DFT results

According to GGA-PBE, the (10-10) surface of hexagonal FeGe (P6/mmm) (10.0 Å film) has a mean distance to the nearest neighbour of 2.437 Å, a distance between the film's outermost nuclei of 8.688 Å and a shortest distance between two atoms of 2.379 Å. According to rSCAN, Ti₂TaNbV₂N₆ (C2) (remark: doubtful: it includes the strain energy of another functional's geometry) has an energy of mixing from TiNbVN3 and TiTaVN3 in the Imm2 structure of -3.585 meV/atom. According to PBE0@PBE, epsilon-In₂S₃ (0001) (5.9 Å film) has an ionization potential of 6.86 eV. According to LDA, the neutral V_{O} defect (next to 2 Zr) in Ba₂TaZrO₆ (P4/mmm) (30-atom cell, from the pure elements) (remark: doubtful: it includes the strain energy of another functional's geometry) has a formation energy of 7.38 eV.